{"formula": "KLi3O2", "sg": "Pn-3m", "xc": "r2SCAN", "remark": "doubtful: the cell and its end members may not have kept one structure", "mixing energy relative to Li2O and K2O in the Fm-3m structure [meV/atom]": 484.2}